First-principles data

Q: What does r2SCAN on HSE06 geometries give for H_i in 4H-silicon carbide (P6_3mc) (4H polytype, charge 0, spin 1/2, about C3v symmetry) (remark: this charge is never the stable one)?
A: The total spin-up minus spin-down population of the C atoms is 0.36 electrons, the total spin-up minus spin-down population of the H atoms is 0.47 electrons and the total spin-up minus spin-down population of the Si atoms is 0.17 electrons.

Task: estimate the HSE result for Mg_C in carbon (Fd-3m) (charge 0, spin 1, about C3v symmetry).
Answer: total spin-up minus spin-down population of the C atoms 1.87 electrons and total spin-up minus spin-down population of the Mg atoms 0.13 electrons

Q: What does DD-PBE0 on HSE06 geometries give for the Ga_Si–C_Si complex in alpha-quartz silica (P3_221) (charge 0, spin 1/2, about C1 symmetry)?
A: The total spin-up minus spin-down population of the C atoms is 0.00 electrons, the total spin-up minus spin-down population of the Ga atoms is 0.00 electrons, the total spin-up minus spin-down population of the O atoms is 1.00 electrons and the total spin-up minus spin-down population of the Si atoms is 0.00 electrons.

Task: estimate the HSE result for the P_Si–C_N complex in β-silicon nitride (charge +1, spin 1/2, on the N site with 3 Si at a mean 1.73 Å, about Cs symmetry).
Answer: total spin-up minus spin-down population of the C atoms 0.71 electrons, total spin-up minus spin-down population of the N atoms 0.24 electrons, total spin-up minus spin-down population of the P atoms 0.03 electrons and total spin-up minus spin-down population of the Si atoms 0.03 electrons

Q: What does r2SCAN on HSE06 geometries give for C on O's site next to interstitial H in beta-Ga2O3 (C2/m) (charge 0, spin 1/2, on the O site with 3 Ga at a mean 1.91 Å, about Cs symmetry) (remark: this charge is never the stable one)?
A: The total spin-up minus spin-down population of the C atoms is 0.61 electrons, the total spin-up minus spin-down population of the Ga atoms is 0.10 electrons, the total spin-up minus spin-down population of the H atoms is 0.05 electrons and the total spin-up minus spin-down population of the O atoms is 0.24 electrons.

Q: What does HSE give for the C_i–Ge_Si complex in diamond cubic silicon (Fd-3m) (charge -1, spin 1/2, about Cs symmetry)?
A: The total spin-up minus spin-down population of the C atoms is 0.01 electrons, the total spin-up minus spin-down population of the Ge atoms is 0.00 electrons and the total spin-up minus spin-down population of the Si atoms is 0.98 electrons.